Computed values

At the r2SCAN+rVV10 level, the reaction O-H* + AsCl3 → O-AsCl2* + HCl (first ligand exchange) on SiO<sub>2</sub>(101) (α-cristobalite, 4.9 single silanols/nm²) (1.63 nm² surface cell) shows a length of the new As-O bond in the product of 1.76 Å.